Calculated properties

Hafnium incorporated on the platinum sublattice (Hf_Pt) in 1T-PtS2 (substitution level 1/9) was studied in rev-vdW-DF2, where its substitutional energy equals -2.90 eV.